With HSE, we obtain for UAgCu4 [F-43m] (remark: not the ground state; doubtful) a formation energy from the elements of 0.01 eV per atom.
With SevenNet-0 (machine-learned potential), we obtain for B$_{2}$Ni$_{3}$Y [P6/mmm, #191] a formation energy from the elements of -0.52 eV per atom.
Calculations on AsCoNi [F$\bar{4}$3m, #216] with r²SCAN (remark: doubtful) yield a formation energy from the elements of -0.14 eV per atom.
With r²SCAN, we obtain for ScGaN2 [R-3m] a formation energy from the elements of -1.18 eV per atom.
Calculations on ordered In$_{0.25}$Ga$_{0.75}$P$_{0.5}$As$_{0.5}$ [R3m, #160] with PET-OMAD-S (machine-learned potential) yield a formation energy from the elements of -0.28 eV per atom.
With SevenNet-l3i5 (machine-learned potential), we obtain for Co$_{8}$Ru [I4/mmm, #139] a formation energy from the elements of 0.05 eV per atom.
With TM, we obtain for CGe$_{3}$Si$_{2}$ [Cm, #8] (remark: doubtful: it includes the strain energy of another functional's geometry) a formation energy from the elements of 0.23 eV per atom.
Calculations on AgRhGeS4 [Imma] with r²SCAN yield a formation energy from the elements of -0.49 eV per atom.
With DFT-LDA, we obtain for A15 Zr3Au [Pm-3n] (remark: doubtful: it includes the strain energy of another functional's geometry) a formation energy from the elements of -0.41 eV per atom.
Calculations on La$_{3}$RhSn$_{2}$Zn$_{3}$ [P$\bar{6}$2m, #189] with GGA-PBEsol yield a formation energy from the elements of -0.63 eV per atom.
With HSE, we obtain for Hf3Zr3PdSb2 [P-62m] (remark: doubtful: it includes the strain energy of another functional's geometry) a formation energy from the elements of -0.71 eV per atom.
With GGA-PBEsol, we obtain for CoZrF6 [I4/m] a formation energy from the elements of -2.95 eV per atom.
Calculations on O$_{3}$PtSr [P6$_{3}$22, #182] with r²SCAN yield a formation energy from the elements of -1.71 eV per atom.
Calculations on Ba3CaRh2O8 [P-3m1] with MS-PBEl (remark: doubtful: it includes the strain energy of another functional's geometry) yield a formation energy from the elements of -1.74 eV per atom.
With GGA-PBEsol, we obtain for GeNi$_{4}$TiZn$_{2}$ [P4/mmm, #123] a formation energy from the elements of -0.34 eV per atom.
With r²SCAN, we obtain for ordered Si$_{0.125}$Ge$_{0.875}$ [P$\bar{4}$m2, #115] a formation energy from the elements of 0.01 eV per atom.
Calculations on ordered Si$_{0.5}$Ge$_{0.5}$SbSe$_{3}$ [R$\bar{3}$, #148] (R$\bar{3}$ ordering, 0% unlike pairs) with BEEF-vdW yield a formation energy from the elements of -0.30 eV per atom.
With HSE, we obtain for ordered Mg$_{0.25}$Zn$_{0.75}$Te [P$\bar{4}$3m, #215] a formation energy from the elements of -0.71 eV per atom.
Calculations on As$_{2}$Cs$_{4}$Mg [R$\bar{3}$m, #166] with r²SCAN yield a formation energy from the elements of -0.55 eV per atom.
Calculations on AuCs$_{5}$O$_{2}$Se [P4/mmm, #123] with LAK yield a formation energy from the elements of -1.24 eV per atom.
Calculations on In$_{3}$PbRu$_{2}$ [Pmna, #53] with MACE-MPA-0 (machine-learned potential) yield a formation energy from the elements of 0.06 eV per atom.
Calculations on Hg$_{4}$PbTe$_{5}$ [I$\bar{4}$m2, #119] with GGA-PBEsol yield a formation energy from the elements of -0.12 eV per atom.
With rSCAN, we obtain for diphosphorus trioxide [Cmc2$_{1}$, #36] (remark: doubtful: it includes the strain energy of another functional's geometry) a formation energy from the elements of -1.57 eV per atom. In experiments on P4O6 (P21/m), the formation enthalpy is -1640.1 kJ/mol (298 K).
Calculations on ordered Sc$_{0.375}$Ga$_{0.125}$Al$_{0.5}$N [Cm, #8] with HSE yield a formation energy from the elements of -1.46 eV per atom.
With WC, we obtain for Al$_{4}$In$_{2}$N$_{5}$Sb [P3m1, #156] (remark: doubtful: it includes the strain energy of another functional's geometry) a formation energy from the elements of -0.63 eV per atom.
With PET-OMat-S (machine-learned potential), we obtain for Bi$_{5}$Eu$_{2}$In [I4/mmm, #139] (remark: not the ground state) a formation energy from the elements of -0.45 eV per atom.
With MACE-MPA-0 (machine-learned potential), we obtain for In$_{3}$Ni$_{3}$RuTi [Amm2, #38] a formation energy from the elements of -0.18 eV per atom.
Calculations on CoPt7 [Fm-3m] with HSE (remark: doubtful) yield a formation energy from the elements of -0.25 eV per atom.
With r2SCAN+rVV10, we obtain for Cu$_{3}$Ga$_{4}$PdY$_{2}$ [P$\bar{4}$m2, #115] a formation energy from the elements of -0.58 eV per atom.
With SevenNet-l3i5 (machine-learned potential), we obtain for UGeO4 [I41/amd] a formation energy from the elements of -2.41 eV per atom.
Calculations on H$_{4}$IInNa$_{2}$O$_{4}$ [P4/nmm, #129] with SevenNet-l3i5+D3(BJ) (machine-learned potential) yield a formation energy from the elements of -1.34 eV per atom.
With rVV10, we obtain for MnNi$_{6}$Ta [P4/mmm, #123] a formation energy from the elements of -0.23 eV per atom.